Calculated properties

| formula | system | method | remark | result |
|---|---|---|---|---|
| the reaction CH3NC* → CH2NC* + H* on Ru/Si-terminated CsCl-type RuSi(110) | - | harmonic transition-state theory on rev-vdW-DF2 | this method missed its lab check on barriers | 200 °C forward rate constant, log10(k/s⁻¹) -1.8; 300 °C forward rate constant, log10(k/s⁻¹) 0.3; 400 °C forward rate constant, log10(k/s⁻¹) 1.8; base-10 logarithm of the per-site reverse rate constant in s⁻¹ at 300 °C and unit coverages 7.8 |
| surface dissociation step N2(ad) → 2 N(ad) on rhodium(111) | - | harmonic transition-state theory on rev-vdW-DF2 | this method missed its lab check on barriers | 200 °C forward rate constant, log10(k/s⁻¹) -10.5; 300 °C forward rate constant, log10(k/s⁻¹) -6.6; 400 °C forward rate constant, log10(k/s⁻¹) -3.8; base-10 logarithm of the per-site reverse rate constant in s⁻¹ at 300 °C and unit coverages -8.3; log₁₀ of the surface reaction probability per collision from the gas phase at 300 °C -16.7 |
| MoO2Cl(a) → MoOCl(a) + O(a) on the Mo(321) facet | - | harmonic transition-state theory on optB88-vdW//rev-vdW-DF2 | the same calculation in rev-vdW-DF2 missed its lab check on barriers | 200 °C forward rate constant, log10(k/s⁻¹) 7.8; 300 °C forward rate constant, log10(k/s⁻¹) 8.6; 400 °C forward rate constant, log10(k/s⁻¹) 9.2; base-10 logarithm of the per-site reverse rate constant in s⁻¹ at 300 °C and unit coverages 5.1 |
| dissociation of adsorbed SiHF3 into adsorbed SiF3 and H on the Co/Si-terminated CoSi(100) surface | - | harmonic transition-state theory on optB88-vdW//rev-vdW-DF2 | the same calculation in rev-vdW-DF2 missed its lab check on barriers | 200 °C forward rate constant, log10(k/s⁻¹) 11.5; 300 °C forward rate constant, log10(k/s⁻¹) 11.8; 400 °C forward rate constant, log10(k/s⁻¹) 12.1; base-10 logarithm of the per-site reverse rate constant in s⁻¹ at 300 °C and unit coverages 10.9; log₁₀ of the surface reaction probability per collision from the gas phase at 300 °C 0.0 |
| the reaction H2* → 2 H* on Ir(111) precovered with 5.8 CO per nm² | 1.03 nm² cell | harmonic transition-state theory on rev-vdW-DF2 | this method missed its lab check on clean surfaces' barriers; the saddle is mainly another motion than the bond's breaking | 200 °C forward rate constant, log10(k/s⁻¹) 10.7; 300 °C forward rate constant, log10(k/s⁻¹) 10.9; 400 °C forward rate constant, log10(k/s⁻¹) 11.1; base-10 logarithm of the per-site reverse rate constant in s⁻¹ at 300 °C and unit coverages 7.0; log10 of the reactive sticking probability at 300 °C, assuming no blocking by the layer -1.2 |
| the reaction SiN* → N* + Si* on Al/Sc-terminated Al3Sc(111) | - | harmonic transition-state theory on rev-vdW-DF2 | this method missed its lab check on barriers | 200 °C forward rate constant, log10(k/s⁻¹) 3.6; 300 °C forward rate constant, log10(k/s⁻¹) 5.2; 400 °C forward rate constant, log10(k/s⁻¹) 6.3; base-10 logarithm of the per-site reverse rate constant in s⁻¹ at 300 °C and unit coverages 4.0 |
| reaction AlCpI2* → AlCpI* + I* on Al/Rh-terminated RhAl(110) | - | harmonic transition-state theory on RPBE//rev-vdW-DF2 | the barrier may be far too high, as the path may not begin at the reactant's lowest pose; no saddle, as the path falls straight to the products; further bonds break past the saddle | 200 °C forward rate constant, log10(k/s⁻¹) 13.0; 300 °C forward rate constant, log10(k/s⁻¹) 13.1; 400 °C forward rate constant, log10(k/s⁻¹) 13.1; base-10 logarithm of the per-site reverse rate constant in s⁻¹ at 300 °C and unit coverages 6.0; log₁₀ of the surface reaction probability per collision from the gas phase at 300 °C 0.0 |
| the reaction AlH(Me-amd)* → Al(Me-amd)* + H* on Ru(0001) | Me-amd: N,N'-dimethylacetamidinate | harmonic transition-state theory on optB88-vdW//rev-vdW-DF2 | the same calculation in rev-vdW-DF2 missed its lab check on barriers | 200 °C forward rate constant, log10(k/s⁻¹) 10.0; 300 °C forward rate constant, log10(k/s⁻¹) 9.9; 400 °C forward rate constant, log10(k/s⁻¹) 9.9 |
| reaction NiCp2* → Ni(Cp)* + (Cp)* on Ni-terminated δ-Ni2Si(100) (axes b < a < c) precovered with 6.4 CH3 per nm² | supercell area of 1.57 nm² | harmonic transition-state theory on optB88-vdW//rev-vdW-DF2 | the same calculation in rev-vdW-DF2 missed its lab check on clean surfaces' barriers; a lower path may have been missed; DFT didn't follow the whole path; may be too fast, as any rise to the separated fragments isn't counted | 200 °C forward rate constant, log10(k/s⁻¹) -3.2; 300 °C forward rate constant, log10(k/s⁻¹) -0.4; 400 °C forward rate constant, log10(k/s⁻¹) 1.6; log10 of the reactive sticking probability at 300 °C, assuming no blocking by the layer -10.0 |
| the reaction MoI4* + SiCl3* → MoI3* + SiCl3I* on Si-terminated tetragonal MoSi2(112) | - | harmonic transition-state theory on r2SCAN+rVV10//rev-vdW-DF2 | the same calculation in rev-vdW-DF2 missed its lab check on barriers; the surface itself rearranges; only an estimate, as no saddle converged | log10 of the site-normalized forward rate constant in s⁻¹ at unit coverages, 200 °C -0.3; log10 of the site-normalized forward rate constant in s⁻¹ at unit coverages, 300 °C 2.0; log10 of the site-normalized forward rate constant in s⁻¹ at unit coverages, 400 °C 3.5; base-10 logarithm of the per-site reverse rate constant in s⁻¹ at 300 °C and unit coverages 0.0 |
| the reaction Ni(Me-amd)2* → Ni(CH3NC(CH3)NCH2)(Me-amd)* + H* on Ni/Si-terminated NiSi(111) | Me-amd: N,N'-dimethylacetamidinate | harmonic transition-state theory on optB88-vdW//rev-vdW-DF2 | the same calculation in rev-vdW-DF2 missed its lab check on barriers | 200 °C forward rate constant, log10(k/s⁻¹) -1.4; 300 °C forward rate constant, log10(k/s⁻¹) 1.0; 400 °C forward rate constant, log10(k/s⁻¹) 2.7; base-10 logarithm of the per-site reverse rate constant in s⁻¹ at 300 °C and unit coverages -8.8; log₁₀ of the surface reaction probability per collision from the gas phase at 300 °C 0.0 |
| surface reaction AlClI3* → AlI3* + Cl* on the Al-terminated γ-TiAl(110) surface | - | harmonic transition-state theory on RPBE//rev-vdW-DF2 | a bond is so stretched that an adsorbate may be little more than its pieces; the saddle has no imaginary mode on a rigid slab; a reactant or product has no intact minimum; further bonds break past the saddle | 200 °C forward rate constant, log10(k/s⁻¹) 12.1; 300 °C forward rate constant, log10(k/s⁻¹) 12.1; 400 °C forward rate constant, log10(k/s⁻¹) 12.1 |
| CH2C(CH)CH2* → CH2C(C)CH2* + H* on the Al-terminated θ-CuAl2(001) surface | - | harmonic transition-state theory on optB88-vdW//rev-vdW-DF2 | the same calculation in rev-vdW-DF2 missed its lab check on barriers; the surface itself rearranges | 200 °C forward rate constant, log10(k/s⁻¹) -2.9; 300 °C forward rate constant, log10(k/s⁻¹) 0.0; 400 °C forward rate constant, log10(k/s⁻¹) 2.0; base-10 logarithm of the per-site reverse rate constant in s⁻¹ at 300 °C and unit coverages 2.2 |
| SiH4* + F* → SiH3* + HF* on the Si-terminated IrSi(011) surface (b < a < c) | - | harmonic transition-state theory on RPBE//rev-vdW-DF2 | - | log10 of the site-normalized forward rate constant in s⁻¹ at unit coverages, 200 °C -6.5; log10 of the site-normalized forward rate constant in s⁻¹ at unit coverages, 300 °C -3.3; log10 of the site-normalized forward rate constant in s⁻¹ at unit coverages, 400 °C -1.1; base-10 logarithm of the per-site reverse rate constant in s⁻¹ at 300 °C and unit coverages -0.1 |
| conversion of adsorbed Ti(CH3)(NH)Cl3 and adsorbed hydrogen into adsorbed Ti(NH)Cl3 and adsorbed CH4 on N/Ti-terminated TiN(100) | - | harmonic transition-state theory on r2SCAN+rVV10//rev-vdW-DF2 | the same calculation in rev-vdW-DF2 missed its lab check on barriers | log10 of the site-normalized forward rate constant in s⁻¹ at unit coverages, 200 °C -0.9; log10 of the site-normalized forward rate constant in s⁻¹ at unit coverages, 300 °C 1.3; log10 of the site-normalized forward rate constant in s⁻¹ at unit coverages, 400 °C 2.9; base-10 logarithm of the per-site reverse rate constant in s⁻¹ at 300 °C and unit coverages -10.3 |
| Mo(NH3)F4* dissociation to MoF4* + NH3* on β-Mo2N(001) (Mo/N termination) | - | harmonic transition-state theory on optB88-vdW//rev-vdW-DF2 | the same calculation in rev-vdW-DF2 missed its lab check on barriers; the barrier may be too low, as DFT didn't follow the whole path | 200 °C forward rate constant, log10(k/s⁻¹) 2.1; 300 °C forward rate constant, log10(k/s⁻¹) 3.9; 400 °C forward rate constant, log10(k/s⁻¹) 5.1 |